Computed values

When tungsten molybdenum oxide (WMoO6) in P21/m, #11 is calculated with rev-vdW-DF2, the mean atomic volume is 12.7 Å^3/atom.
We ran PET-MAD-S 1.6 (machine-learned potential) on zirconium titanium oxide (ZrTi3O8) in P-4m2, #115 ([001] axis strained uniaxially by +3%) and found that its elastic strain energy is 4.070 meV per atom and its stress along the uniaxial loading direction (positive for tension) is 3.559 GPa.